Relaxed structures from a DFT study of the aqueous cleavage of the Ta-O bond of TaO(OH)2-OTaO(OH)2 (a cluster model of Ta2O5) by HF; 2 further explicit waters

They can include metastable forms and fragments. Learned potentials proposed many of the starting structures.

The reactants' complex (1 F, 9 H, 9 O and 2 Ta atoms, singlet), relaxed in B3LYP-D4 in a continuum of water:
21
pbc="F F F"
O 0.599 3.09 1.218
Ta 0.202 1.932 -0.044
O -0.247 3.1 -1.542
O 1.936 1.331 -0.806
O 0.123 0.133 0.826
Ta 0.127 -1.716 0.547
O -1.638 -2.037 1.071
O -0.004 -2.318 -1.28
O 2.223 -1.194 -0.131
F -3.188 -0.127 1.108
O 1.012 -2.905 1.768
O -1.918 1.648 0.083
H -0.601 2.759 -2.378
H 2.648 1.96 -0.998
H -0.836 -2.701 -1.603
H 2.283 -0.251 -0.471
H -2.347 -1.282 1.11
H -2.476 0.87 0.548
H 1.935 -2.815 2.052
H 2.688 -1.771 -0.758
H -2.52 2.292 -0.319

The products' complex (1 F, 9 H, 9 O and 2 Ta atoms, singlet), relaxed in B3LYP-D4 in a continuum of water:
21
pbc="F F F"
O -1.401 -1.469 0.905
Ta -0.145 -0.664 2.052
O 0.601 -2.264 2.834
O -0.947 -0.002 3.664
O 1.471 -0.062 1.331
Ta 0.16 0.08 -2.346
O -1.041 -1.039 -1.658
O -0.294 1.692 -1.254
O 1.846 0.044 -1.222
F 1.238 -1.118 -3.485
O -0.625 0.815 -3.977
O -0.87 1.293 1.249
H 0.091 -2.878 3.386
H -0.605 0.747 4.178
H 0.207 2.514 -1.367
H -1.811 1.492 1.381
H -1.309 -1.34 -0.095
H -0.66 1.481 0.276
H -0.102 1.246 -4.67
H 2.541 -0.568 -1.509
H 1.657 -0.001 0.325

An intermediate (1 F, 9 H, 9 O and 2 Ta atoms, singlet), relaxed in B3LYP-D4 in a continuum of water:
21
pbc="F F F"
O 0.368 1.781 -1.733
Ta 0.184 2.11 0.004
O 1.403 3.573 0.44
O -1.413 3.217 0.161
O -0.706 0.478 0.634
Ta -0.906 -1.408 0.296
O -0.817 -3.156 -0.531
O -1.457 -1.957 2.05
O -0.458 -0.784 -1.841
F -2.75 -1.152 -0.332
O 1.079 -1.487 0.601
O 1.857 0.938 0.844
H 1.876 3.685 1.278
H -2.243 2.973 -0.277
H -1.728 -2.856 2.293
H -0.113 0.145 -1.957
H -0.372 -3.556 -1.291
H 1.725 -0.066 0.76
H 1.594 -2.271 0.363
H 0.11 -1.372 -2.364
H 2.768 1.166 0.601

An intermediate (1 F, 9 H, 9 O and 2 Ta atoms, singlet), relaxed in B3LYP-D4 in a continuum of water:
21
pbc="F F F"
O 0.498 -2.342 -0.618
Ta 1.62 -0.984 -0.859
O 2.014 -0.009 0.858
O 3.328 -1.903 -0.811
O 0.021 0.473 -0.841
Ta -1.735 0.737 0.304
O -1.626 -1.147 0.532
O -3.068 0.725 -1.079
O -0.141 1.024 1.837
F -1.315 2.596 -0.164
O -2.887 1.139 1.782
O 1.802 -0.442 -2.732
H 2.706 -0.372 1.432
H 4.184 -1.452 -0.867
H -3.5 -0.077 -1.412
H -0.329 0.753 2.75
H -0.944 -1.759 0.152
H 1.025 -0.253 -3.279
H -2.689 1.357 2.704
H 0.753 0.626 1.571
H 0.284 1.31 -1.259

The products' complex (1 F, 9 H, 9 O and 2 Ta atoms, singlet), relaxed in B3LYP-D4 in a continuum of water:
21
pbc="F F F"
O -1.414 -3.689 -1.313
Ta -1.471 -2.285 0.004
O -2.78 -2.709 1.351
O -1.844 -0.726 -0.764
O 0.231 -2.127 0.818
Ta 1.313 1.677 -0.337
O 3.125 1.891 -0.92
O 1.379 2.801 1.235
O -0.88 1.565 0.269
F 0.682 3.214 -1.395
O 0.642 0.44 -1.649
O 1.616 0.083 0.849
H -3.544 -2.149 1.562
H -1.544 -3.545 -2.263
H 0.821 2.897 2.019
H 1.911 0.256 1.756
H 0.78 -1.277 0.826
H 3.583 1.361 -1.591
H -0.172 -0.098 -1.633
H -1.084 1.681 1.21
H -1.35 0.741 -0.033
